First-principles data

crystal	system	theory	remark	core-level Ru 3d5/2 binding energy (from the Fermi level, calibrated to one measured line) [eV]	core-level Ru 3d5/2 binding-energy shift (relative to the substrate's own line) [eV]
0.25 ML O(hcp)/Ru(0001)-(2×2)	surface Ru atom (bonded to H, O and 9 Ru, and to C of the adsorbate; 1.1 Å below the adsorbate-free surface's top heavy atom) beside the adsorbed product of the step Ru(EtCp)2 → C14H17Ru* + H* (Ru(EtCp)2 dissociates at a C-H bond of an ethyl's CH3), coverage 0.99 per nm²	PBEsol ΔSCF on r²SCAN+rVV10 geometries	its lab check passed, but had no case like this; the product may have lower forms	280.14	0.15